Calculated properties

Calculations on a film, in (100) orientation, of C1 Ga2 Ta4 (approximately 7 Å thick, indexed in the unit cell of the ordered structure) with PBEsol yield an electron work function of 4.5 eV.
Calculations on the (100) surface of FeNi4Al (space group C2/m) (3.8 Å film) with EAM (force field) yield a γ_surf of 2.0 J/m².
Calculations on the (010) surface of Sc2InAl2N5 (space group Imm2) (6.6 Å film) with HSE06 yield a γ_surf of 1.0 J/m².
Calculations on the In_Au defect in Au2 Bi1 Sr2 (space group P4/mbm) (1 out of 12) with HISS yield a density of electronic states g(E) within roughly 0.4 eV on either side of the Fermi level of 0.414 states/eV per atom.
Calculations on S1 Se1 Zr2 (space group Pc) with r2SCAN+SOC yield a volume of 19 A^3/atom.
Calculations on Nb5 Ta6(001) surface (space group C2/m) (12.4 Å thick layer) with PBEsol yield a density of electronic states g(E) within roughly 0.2 eV on either side of the Fermi level of 1.315 states/eV per atom.
With BEEF-vdW, we obtain for Ge2 Nb1 Ti2(100) surface (space group P4/mbm) (10.2 Å thick layer) a γ_surf of 2.3 J/m².
Calculations on Hf2 Si2 Ta1 Zr1(110) surface (space group Fmm2) (6.7 Å thick layer) with HSE06 (remark: doubtful: it includes the strain energy of another functional's geometry) yield a γ_surf of 2.5 J/m².
Calculations on Li3 Mg1 Pd18 W2 (space group I4mm) with MACE-MPA-0 (machine-learned potential) yield an E_f of -0.3 eV atom⁻¹.
Calculations on Al substituting for Pt in A15 Nb3Pt (space group Pm-3n) (1 in 8) with r2SCAN yield a substitutional energy of 0.3 eV.
Calculations on neutral interstitial vanadium in F6 Sr1 V1 Zn1 (space group P312) (supercell size: 27 atoms) with BLYP yield a net magnetic moment of the simulation cell (spin only) of 12 μ_B and a largest single-site spin moment (m_max) of 2.769 μ_B.
With SCAN+rVV10, we obtain for Cu2 Ge1 Hg1 S1 Te3(010) surface (space group Cm) (12.7 Å thick layer) a computed band-gap energy of 0.3 eV.
Calculations on Ag3 Ge4 Pd1 Pt8 (space group Cm) with r2SCAN+D3(BJ) yield a density of electronic states g(E) within roughly 0.4 eV on either side of the Fermi level of 0.341 states/eV per atom and an E_mix (ref. Pt2PdGe and Pt2AgGe, both C2/m) of 2.809 meV per atom.
With PET-OMat-S+D3(BJ) (machine-learned potential), we obtain for MgBe2Te3 (space group Cc) an incompressibility of 51 GPa.
With PBEsol, we obtain for a (010) film of AuSn4 (about 12 Å thick) a lattice parameter a of 6.490 Å, a lattice parameter b of 6.523 Å, a mean distance to the closest neighbouring atom of 2.832 Å and a distance between the outermost atomic planes of 8.729 Å.
Calculations on BaRuIrAs2 (space group I-4m2) with PET-MAD-S 1.6 (machine-learned potential) yield an incompressibility of 79 GPa.
With PBEsol, we obtain for Ag2 As1 Sb1 Sr1(100) surface (space group P4/nmm) (11.5 Å thick layer) a density of electronic states g(E) within roughly 0.2 eV on either side of the Fermi level of 0.471 states/eV per atom.
With r2SCAN, we obtain for Mg1 O5 Sr1 Zn3 (space group Cm) an E_f of -2.1 eV atom⁻¹.
Calculations on the Zn_In defect in Hf6 In2 Ru1 (space group P-62m) (1 out of 6) with r2SCAN yield a substitutional energy of 0.5 eV.
Calculations on N1 Nb1 Zr1(100) surface (space group P4/nmm) (6.6 Å thick layer) with r2SCAN+rVV10 yield an electron work function of 3.3 eV.
Calculations on IrAl3 (space group Cmcm) with HSE12s yield a density of electronic states g(E) within roughly 0.2 eV on either side of the Fermi level of 0.172 states/eV per atom.
Calculations on Ge1 Si5(10-11) surface (space group R32) (11.1-Å-thick slab passivated with hydrogen) with HISS yield a VBM depth below vacuum of 5.3 eV.
With r2SCAN, we obtain for Sc1 Y2 Zn1(110) surface (space group P4mm) (4.8 Å thick layer) a mean distance to the closest neighbouring atom of 2.909 Å, a film thickness (nucleus to nucleus) of 2.428 Å and a minimum atomic pair distance r_min of 2.718 Å.
With PBEsol, we obtain for the P_O defect (site 1 of 3) in gamma-trititanium pentaoxide (1 out of 20) a density of electronic states g(E) within roughly 0.4 eV on either side of the Fermi level of 0.632 states/eV per atom.